Simulation summary

Calculations on aqueous-phase silicon–nitrogen bond cleavage by H3PO4 in hydrogen-rich nitride or polysilazane modeled as the SiH2(NH2)–NHSiH3 cluster (3 further explicit waters, etchant at 1 mol/L, associative path) with PBE0-D3(BJ)/SMD//B3LYP-D4 (remark: this method missed its lab check; probably overstates the barrier, as another protonated group would leave first; ωB97M-V's Si-N barriers are far below those from measured etch rates) yield an activation free energy at 25 °C (largest rise from the reactants or any earlier minimum) of 32.6 kJ/mol and a log10(k_Eyring/s⁻¹) per bond at 25 °C with 1 mol/L etchant of 7.1.
Calculations on HfO2 in space group Pca2₁ (No. 29) (clamped to the polar phase's (011) plane at +2% biaxial strain, in its own lowest orientation) with HSE06 on r²SCAN+rVV10 geometries (remark: not checked against measurements) yield a HOMO energy relative to the polar Pca2_1 film, anion-aligned of 0.00 eV and a conduction band minimum relative to that of the polar Pca21 film (aligned at the anions) of 0.00 eV.
With r2SCAN, we obtain for interstitial Cl in silicon-I (in its lowest form at each charge) a lowest eigenvalue of the elastic dipole tensor in charge state 0 (positive for lattice expansion) of 5.0 eV, a middle principal value of the elastic dipole tensor Pij at q = 0 (positive = expands the crystal) of 6.9 eV and a largest principal value of the elastic dipole tensor in charge state 0 (positive for lattice expansion) of 21.9 eV.
Calculations on interstitial W in ferroelectric LiTaO3 (R3c) with r²SCAN with HSE06 band edges (remark: a lower state may be missing; a further charge may be stable; the guest may have taken a host atom's site) yield a most positive thermodynamically stable charge state of 6 e.